Simulation summary

Crystal & System & Theory & Remark & Result \\
\hline
Hf$_{0.5}$Zr$_{0.5}$O$_{2}$ in space group Pca2₁ (No. 29) & (001) film at +1% biaxial strain, one quasi-random Hf16Zr16O64 cell, single domain, axis 1 the long one and 3 along the polarization as counted from fluorite & PBEsol & not checked against measurements & d$_{33}$,eff of a clamped film along the film normal -4.87 pm/V \\
wz-AlN with a cation-site Y concentration of 33.3% & (0001) film at +1% biaxial strain, one quasi-random Al32Y16N48 cell, single domain & r²SCAN+rVV10 & this method missed its lab check & d$_{33}$,eff of a clamped film along the film normal 10.32 pm/V \\
wurtzite Al0.75Sc0.25N with Ga on 16.7% of the cation sites & (0001) film at 0% biaxial strain, one quasi-random Al28Sc12Ga8N48 cell, single domain & r²SCAN+rVV10 & this method missed its lab check & d$_{33}$,eff of a clamped film along the film normal 7.77 pm/V \\
polar orthorhombic Hf$_{0.5}$Zr$_{0.5}$O$_{2}$ (space group 29) with cation-site Gd at 12.5% and compensating O vacancies on 3.12% of the O sublattice & (111) film at 0% biaxial strain, one quasi-random Hf14Zr14Gd4O62 cell, single domain, axis 1 the long one and 3 along the polarization as counted from fluorite & r2SCAN & not checked against measurements & d$_{33}$,eff of a clamped film along the film normal -0.70 pm/V \\
wz-Al$_{0.67}$Sc$_{0.33}$N with a cation-site Y concentration of 8.33% & (0001) film at -3% biaxial strain, one quasi-random Al28Sc16Y4N48 cell, single domain & PBEsol & the same calculation in r2SCAN+rVV10 missed its lab check & d$_{33}$,eff of a clamped film along the film normal 7.88 pm/V \\
polar orthorhombic ZrO$_{2}$ (space group 29) with cation-site Mg at 3.12% and compensating O vacancies on 1.56% of the O sublattice & (001) film at -3% biaxial strain, one quasi-random Zr31MgO63 cell, single domain, axis 1 the long one and 3 along the polarization as counted from fluorite & r²SCAN+rVV10 & not checked against measurements; functionals disagree widely & d$_{33}$,eff of a clamped film along the film normal -0.66 pm/V \\
Mg-Ti co-doped wurtzite AlN with 16.7% Mg and 16.7% Ti on the cation sites & (0001) film at -2% biaxial strain, one quasi-random Al32Mg8Ti8N48 cell, single domain & r²SCAN+rVV10 & this method missed its lab check & d$_{33}$,eff of a clamped film along the film normal 4.19 pm/V \\
Mg-Ta co-doped wurtzite AlN with 16.7% Mg and 8.33% Ta on the cation sites & (0001) film at 0% biaxial strain, one quasi-random Al36Mg8Ta4N48 cell, single domain & r2SCAN & the same calculation in r2SCAN+rVV10 missed its lab check & d$_{33}$,eff of a clamped film along the film normal 6.13 pm/V \\
Al,W-codoped polar orthorhombic ZrO$_{2}$ (Pca2₁) with 6.25% Al and 3.12% W on the cation sites & stress-free, one quasi-random Zr29Al2WO64 cell, single domain, axis 1 the long one and 3 along the polarization as counted from fluorite & LDA & not checked against measurements & effective piezoelectric coefficient d33,f of a clamped film along c -5.57 pm/V \\
Zn-Ti co-doped wurtzite Al$_{0.67}$Sc$_{0.33}$N with 8.33% Zn and 8.33% Ti on the cation sites & stress-free, one quasi-random Al24Sc16Ti4Zn4N48 cell, single domain & HSE06 & the same calculation in r2SCAN+rVV10 missed its lab check; functionals disagree widely & effective piezoelectric coefficient d33,f of a clamped film along c 17.74 pm/V \\
wurtzite AlN with Ca on 8.33% of the cation sites and Si on 8.33% of the cation sites & (0001) film at 0% biaxial strain, one quasi-random Al40Ca4Si4N48 cell, single domain & LDA & the same calculation in r2SCAN+rVV10 missed its lab check & d$_{33}$,eff of a clamped film along the film normal 5.19 pm/V \\
wz-AlN with a cation-site B concentration of 16.7% & (0001) film at +1% biaxial strain, one quasi-random Al40B8N48 cell, single domain & r2SCAN & the same calculation in r2SCAN+rVV10 missed its lab check & d$_{33}$,eff of a clamped film along the film normal 3.82 pm/V \\
Ca-Ti co-doped wurtzite AlN with 16.7% Ca and 16.7% Ti on the cation sites & (0001) film at 0% biaxial strain, one quasi-random Al32Ca8Ti8N48 cell, single domain & r²SCAN+rVV10 & this method missed its lab check & d$_{33}$,eff of a clamped film along the film normal 6.12 pm/V \\
wz-GaN with a cation-site Y concentration of 8.33% & (0001) film at -1% biaxial strain, one quasi-random Ga44Y4N48 cell, single domain & PBEsol & the same calculation in r2SCAN+rVV10 missed its lab check & d$_{33}$,eff of a clamped film along the film normal 2.79 pm/V \\
polar orthorhombic ZrO$_{2}$ (space group 29) with cation-site Al at 6.25% and compensating O vacancies on 1.56% of the O sublattice & (111) film at 0% biaxial strain, one quasi-random Zr30Al2O63 cell, single domain, axis 1 the long one and 3 along the polarization as counted from fluorite & r²SCAN+rVV10 & not checked against measurements; functionals disagree widely & d$_{33}$,eff of a clamped film along the film normal -3.59 pm/V \\
polar orthorhombic HfO$_{2}$ (space group 29) with cation-site Ca at 3.12% and compensating O vacancies on 1.56% of the O sublattice & (111) film at -1% biaxial strain, one quasi-random Hf31CaO63 cell, single domain, axis 1 the long one and 3 along the polarization as counted from fluorite & PBEsol & not checked against measurements & d$_{33}$,eff of a clamped film along the film normal -2.41 pm/V \\
wurtzite GaN with In on 16.7% of the cation sites & (0001) film at +1% biaxial strain, one quasi-random Ga40In8N48 cell, single domain & LDA & the same calculation in r2SCAN+rVV10 missed its lab check & d$_{33}$,eff of a clamped film along the film normal 2.94 pm/V \\
polar orthorhombic ZrO$_{2}$ (space group 29) with cation-site Y at 6.25% and compensating O vacancies on 1.56% of the O sublattice & (111) film at +1% biaxial strain, one quasi-random Zr30Y2O63 cell, single domain, axis 1 the long one and 3 along the polarization as counted from fluorite & LDA & not checked against measurements & d$_{33}$,eff of a clamped film along the film normal 0.37 pm/V \\
Mg-Ti co-doped wurtzite GaN with 8.33% Mg and 8.33% Ti on the cation sites & (0001) film at -2% biaxial strain, one quasi-random Ga40Mg4Ti4N48 cell, single domain & LDA & the same calculation in r2SCAN+rVV10 missed its lab check & d$_{33}$,eff of a clamped film along the film normal 1.86 pm/V \\
wurtzite ZnO:Y with 8.33% cation-site substitution and 4.17% of cation sites vacant for charge compensation & stress-free, one quasi-random Zn42Y4O48 cell, single domain & PBEsol & the same calculation in r2SCAN+rVV10 missed its lab check; functionals disagree widely & effective piezoelectric coefficient d33,f of a clamped film along c 5.67 pm/V \\
wz-AlN with a cation-site Sc concentration of 41.7% & (0001) film at -1% biaxial strain, one quasi-random Al28Sc20N48 cell, single domain & r2SCAN & not checked against measurements; functionals disagree widely & d$_{33}$,eff of a clamped film along the film normal 11.09 pm/V \\
polar orthorhombic Hf$_{0.5}$Zr$_{0.5}$O$_{2}$ (space group 29) with cation-site Ca at 6.25% and compensating O vacancies on 3.12% of the O sublattice & (001) film at 0% biaxial strain, one quasi-random Hf15Zr15Ca2O62 cell, single domain, axis 1 the long one and 3 along the polarization as counted from fluorite & PBEsol & not checked against measurements & d$_{33}$,eff of a clamped film along the film normal -3.08 pm/V \\
polar orthorhombic (Pca21) Hf0.5Zr0.5O2 with La on 6.25% of the cation sites and compensating vacancies on 1.56% of the O sites & (111) film at -2% biaxial strain, one quasi-random Hf15Zr15La2O63 cell, single domain, axis 1 the long one and 3 along the polarization as counted from fluorite & LDA & not checked against measurements & d$_{33}$,eff of a clamped film along the film normal -5.24 pm/V \\
polar orthorhombic Hf$_{0.5}$Zr$_{0.5}$O$_{2}$ (space group 29) with cation-site Gd at 6.25% and compensating O vacancies on 1.56% of the O sublattice & (001) film at -2% biaxial strain, one quasi-random Hf15Zr15Gd2O63 cell, single domain, axis 1 the long one and 3 along the polarization as counted from fluorite & LDA & not checked against measurements & d$_{33}$,eff of a clamped film along the film normal -3.01 pm/V \\